First-principles data

Crystal  Symmetry  Case  Method  Remark  Free-to-bound emission linewidth at 0 K (hole capture in charge state 0) [eV]
monoclinic HfO2  P21/c  Re on Hf's site, net spin 2 μB at charge +1 and 3 μB at charge 0  r2SCAN meta-GGA  a lower electronic state was found; the host also self-traps holes; such values missed their lab check  0.46